DFT results

P-4m2 Si3Ge with 7.5×10²⁰ Mn atoms/cm³ occupying 2.08% of the Si positions, long-range-ordered alloy, q = 0 dopant with periodic images, nearest neighbors 2 Si and 2 Ge, r2SCAN lattice of the undoped host, site point group mm2, no SOC / TASK on r2SCAN geometries (remark: not checked against measurements; another form is close in energy, and other methods may prefer it; its carriers are neither clearly free nor bound; the valence band edge is ill-defined) / shift on doping of the fourth-lowest level into which the valence band edge splits (majority spin) 0.575 eV / spectral weight of the fourth-lowest level into which the valence band edge splits (majority spin) 29 %